GaN(1-100) with an overlayer of SiO2, O atom (bonded to 2 Si at 1.62 Å with an angle of 142°; 4.8 Å from the defect's centre; 4.1 Å into the amorphous SiO2 from the interface) at an O vacancy (charge 0; 5.5 Å into the amorphous SiO2 from the interface) in a stack | r²SCAN ΔSCF on HSE06 geometries (remark: atoms' shifts narrowly missed their lab check; one small model of the interface) | O 1s core-level shift with respect to the mean binding energy in the interior of a-SiO2 without the defect: -0.03 eV
CH3 adsorbed on Si-terminated CoSi2(111) with 3.4 EtCp groups per nm² adsorbed beforehand, 1.49 nm² cell | rev-vdW-DF2 (remark: this method missed its lab check on clean surfaces; the layer has a lower arrangement that the search missed) | E_ad (negative = bound): -2.21 eV
amorphous indium germanium oxide (In:Ge = 5:1 in atomic ratio) with interstitial hydrogen, mean over 3 sites with 2 In around the hydroxyl's O, Fermi level at the conduction band minimum, against ½H2 | hybrid DFT (HSE06) (remark: a learned potential made the glass; not checked against measurements) | formation energy at charge +1: -1.03 eV
excess Ni atom in non-crystalline Zn2SiO4, charge -1, Fermi level at mid-gap, mean over cells' lowest sites | PBEsol on r²SCAN geometries (remark: not checked against measurements; a learned potential made the glass) | solution energy relative to bulk Ni: 3.15 eV | E_sol vs. isolated Ni atom: -2.31 eV
gaseous MoO2Cl2(SMe2), name: dichloro(dimethyl sulfide)dioxomolybdenum | binary-encounter-Bethe (BEB) theory on G0W0 levels//ωB97X-D3(BJ) (remark: not checked against measurements) | total EI cross section (100 eV): 23.5 Å² | total EI cross section (200 eV): 18.7 Å² | total EI cross section (500 eV): 11.0 Å² | total EI cross section (1000 eV): 6.70 Å²
amorphous multicomponent oxide with In, Ga and Zn cations in a mole ratio of 1:2:1, In atom (bonded to 6 O; 3.55 Å from the defect) at interstitial H (charge -1; as a hydroxyl; nearest metals Zn at 2.5 Å, Zn at 2.5 Å, Ga at 2.6 Å, Ga at 2.6 Å and Ga at 2.9 Å) | HSE06 on r²SCAN geometries (remark: such values missed their lab check, which had only other elements; a learned potential made the glass; metals trap two of the electrons, and in HSE06 such forms are almost never as stable as charge +1; includes a lasting rearrangement of the glass) | C_Q(¹¹⁵In): -132 MHz
α-cristobalite SiO2(101) at a hydroxyl coverage of 4.9 nm⁻² (one OH per silanol Si), reaction O-H* + LaCp3 → O-La(C5H5)2* + CpH (first ligand exchange), 1.63 nm² cell | RPBE//r²SCAN+rVV10 (remark: not checked against measurements) | reactant E_ad (negative for exothermic adsorption): -0.03 eV | reaction energy from separated reactants to separated products: 0.24 eV | ΔE_rxn (separated reactants → separated products, best site found): -0.11 eV | reaction energy ΔE_r before product desorption, referenced to the separated reactants: 0.11 eV | desorption energy of the gas-phase product: 0.13 eV
zircon (ZrSiO4), F_i, with the pure elements as reservoirs | hybrid DFT (HSE06) (remark: a lower state may be missing; not checked against measurements) | formation energy with the Fermi level at midgap: 0.19 eV | most stable charge state with the Fermi level at midgap: -1 e | charge-state -1 formation energy (E_F at the VB maximum): 3.42 eV
hydroxylated monoclinic ZrO2(001), with 7.5 bridging OH per nm², after replacing 5.6 OH per nm² by Br, 1.07 nm² cell | rev-vdW-DF2//r²SCAN+rVV10 | vacuum level shift relative to the unmodified surface, referenced to the electrostatic potential deep in the slab: 1.40 eV
non-crystalline Ga-Zn oxide of metal composition Ga:Zn = 2:1, Ga atom (with a share of the trapped electrons; neighbours O at 1.90, 1.92 and 1.93 Å; nearest metal Ga at 2.42 Å; 1.61 Å from the defect) at an O vacancy with one H 3.6 Å away (charge -1; as H on metal; the missing O was bonded to 2 Ga and 1 Zn; the metals nearest to the vacant site are Ga at 1.5 Å, Ga at 1.6 Å, Zn at 2.1 Å, Ga at 3.2 Å and Ga at 3.2 Å) | r²SCAN ΔSCF (remark: not checked against measurements; a learned potential made the glass; metals trap two of the electrons; includes a lasting rearrangement of the glass; without the cell's charged background, about 0.2 eV higher per unit of positive charge) | ΔE_B(Ga 2p) with respect to the pristine-film Ga average: -0.53 eV
hexagonal La2O3 [P-3m1], Al_La-N_O complex, charge +2, spin 1/2, on the O site with 4 La at a mean 2.39 Å, about C1 symmetry, nucleus: La with 7 O at 2.32 to 2.78 Å, 3.54 Å from the atom with the most spin | PBEsol on HSE06 geometries | atomic spin population (Voronoi partitioning): 0.006 electrons
oxygen vacancy with incorporated hydrogen near the interface between amorphous ZrO2 and the amorphous Al2O3 beneath it, 0.6 Å into the amorphous ZrO2 from interface 1 | hybrid DFT (HSE06) (remark: one site in one model; the passivant doesn't stay bonded at the defect; its depth differs with its charge) | net spin polarization N↑ − N↓ in charge state +3: 0.00 μ_B | minimum bond length at the H atom (H–O bond), charge state +3: 0.967 Å | IAO-based partial atomic charge on H at total charge +3: 0.36 e
one Ga atom on free-standing monolayer 1H-WS2 with two neighbouring empty S columns, where it lands | r²SCAN+rVV10 (remark: this method missed its lab check) | magnitude of z relative to the sheet midplane: 2.67 Å
H-passivated Ge(111), reaction H* + H* → H2(g) (recombinative desorption) at two neighbouring top atoms (Ge-H and Sn-H), 1.25 nm² cell | r²SCAN+rVV10 | ZPE correction to the barrier: -0.08 eV | zero-point correction to ΔE_rxn, to the separated products: -0.11 eV
bare Al(111), reaction Me* + H* → CH4 (ligand's removal by adsorbed hydrogen; following CH4 → Me* + H*), 1.10 nm² cell | RPBE//r²SCAN+rVV10 (remark: not checked against measurements) | ΔE‡: 0.95 eV | reverse reaction barrier relative to the adsorbed product state: 2.02 eV
non-crystalline Ga-Zn oxide of metal composition Ga:Zn = 1:1, Ga atom (bonded to 4 O; 3.87 Å from the defect) at an O vacancy holding two H (charge 0; as two H on metals; the missing O was bonded to 2 Ga and 1 Zn; nearest metals Ga at 1.8 Å, Zn at 2.0 Å, Zn at 3.0 Å, Zn at 3.1 Å and Ga at 3.2 Å) | HSE06 on r²SCAN geometries (remark: such values missed their lab check; a learned potential made the glass; includes a lasting rearrangement of the glass) | gallium-71 quadrupolar coupling C_Q: 13.4 MHz